DFT (PBEsol) gives MgZn₂S₃ (I4̄m2, #119) a lattice constant a of 3.848 Å, a lattice constant c of 16.44 Å, a density of 3.428 g/cm³, a mean distance to the nearest neighbour of 2.347 Å and a shortest distance between two atoms of 2.330 Å.

MS-PBEl gives Hf₃Ti₃AlIn (Pmm2, #25) a calculated band gap of 0.00 eV.

DFT (PBEsol) gives Hg substituting for Au in YRhAuAg (Pmmm, #47) (1 in 8) a substitution energy of 0.88 eV.

r²SCAN-L predicts that Zr₃AlC₂ MAX phase has a density of states within about 0.4 eV of the Fermi level of 0.292 states/eV per atom.

HISS gives the (110) surface of CsKAgSb (Ama2) (10.2 Å film) a calculated band gap of 1.11 eV.

optB88-vdW gives As substituting for S (site 1 of 2) in HgZnS₂ (Pna2₁, #33) (1 in 16) (remark: doubtful: it includes the strain energy of another functional's geometry) a substitution energy of 2.36 eV.

DFT (PBEsol) predicts that Ca₂PdPtO₆ (P312, #149) (remark: doubtful) has an electron effective mass of 1.67 m_e.

SOGGA gives Ca₄Au₃Bi (R3̄m, #166) a density of states within about 0.4 eV of the Fermi level of 0.501 states/eV per atom.

TASK predicts that Sb substituting for Bi in rhombohedral BiAlO₃ (R3c, #161) (7.14% Sb) has a calculated widest gap near the Fermi level of 4.234 eV and a calculated gap between filled and empty levels of 4.234 eV.

HSE06 hybrid DFT predicts that Pb substituting for Ge (site 3 of 3) in wollastonite-type CaGeO₃ (1 in 6) has a substitution energy of 3.91 eV.

r2SCAN meta-GGA predicts that a neutral vacant Al site (site 5 of 5) in InAl₅Sb₆ (Pm, #6) (24-atom cell, from the pure elements) (remark: doubtful) has a formation energy of 2.83 eV.

DFT (PBEsol) gives a neutral vacant O site (5-fold site) in LaCuO₃ (Imma, #74) (40-atom cell) a density of states within about 0.4 eV of the Fermi level of 0.256 states/eV per atom.

B3LYP predicts that MgHgO₂ (R3̄m, #166) has a calculated widest gap near the Fermi level of 3.936 eV and a calculated gap between filled and empty levels of 3.936 eV.

WC gives Ge substituting for N in Al2NP (P-4m2) (1 in 8) (remark: doubtful: it includes the strain energy of another functional's geometry) a substitution energy of 2.84 eV.

r²SCAN+D3(BJ) gives a neutral vacant S site (site 2 of 8) in VW₂TaS₈ (P3m1, #156) (36-atom cell) (remark: doubtful) a net spin moment of the cell of 0.073 μB.

HSE06 hybrid DFT gives EuCoO3 (Pnma) (remark: doubtful) a calculated band gap of 2.87 eV.

r2SCAN meta-GGA predicts that Ru substituting for In in wurtzite InAs (P63mc) (12.5% Ru) has a calculated gap between filled and empty levels of 0.000 eV.

r2SCAN meta-GGA gives As substituting for Sb in TiCu₂Sb (P4/mmm, #123) (1 in 8) a substitution energy of -0.43 eV.

r2SCAN meta-GGA gives Na substituting for Ca (14-fold site) in Ca₂PdAu₃In₂ (P3m1, #156) (1 in 8) a substitution energy of 1.48 eV.

SCAN+rVV10 gives CsAgS₃ (C2/c, #15) (remark: doubtful: it includes the strain energy of another functional's geometry) a formation energy of -0.60 eV/atom.

HSEsol predicts that BaO (101̄0) (P6₃/mmc, #194) (15.6 Å film) has an ionization potential of 3.56 eV. Experiment gives BaO (Fm-3m) an ionisation energy of 5 eV (photoemission threshold).

HSE06+D3(BJ) gives P substituting for Se in Zr3S4Se2 (P-3m1) (1 in 14) a calculated gap between filled and empty levels of 0.000 eV.

DFT (PBEsol) predicts that Ti₂PdCu₂ (P4/nmm, #129) has a bulk modulus of 161 GPa.

r2SCAN meta-GGA gives a neutral native Si interstitial in CoNi₃Si₈ (Cmmm, #65) (24-atom cell, from the pure elements) a formation energy of 5.16 eV.